Simulation summary

compound, system, functional, remark, result
"As-doped Si3Ge (P-4m2, 1.04% of Si sites substituted, 3.8×10²⁰ cm⁻³)", "ordered alloy, periodic array of neutral dopants, site beside 2 Si and 2 Ge, at the undoped r2SCAN lattice, site symmetry mm2, no spin-orbit coupling", LAK on r²SCAN geometries, "not checked against measurements; another form is close in energy, and other methods may prefer it", Γ→Z conduction valley energy at fraction 0.33 relative to the conduction band edge (undoped host) 0.156 eV; doping-induced change in the energy of the electron valley at 0.33 along the Γ→Z line above the conduction band edge -0.011 eV
"Te-doped Si3Ge (P-4m2, 1.56% of Ge sites substituted, 1.9×10²⁰ cm⁻³)", "ordered alloy, periodic array of neutral dopants, at the undoped r2SCAN lattice, no spin-orbit coupling", TASK on r²SCAN geometries, not checked against measurements; its carriers are neither clearly free nor bound, Γ→Z conduction valley energy at fraction 0.33 relative to the conduction band edge (undoped host) 0.254 eV
"N-doped Si3Ge (P-4m2, 3.12% of Ge sites substituted, 3.8×10²⁰ cm⁻³)", "ordered alloy, periodic array of neutral dopants, at the undoped r2SCAN lattice, site symmetry m, no spin-orbit coupling", DFT (r2SCAN), "not checked against measurements; another form is close in energy, and other methods may prefer it", Γ→Z conduction valley energy at fraction 0.33 relative to the conduction band edge (undoped host) 0.189 eV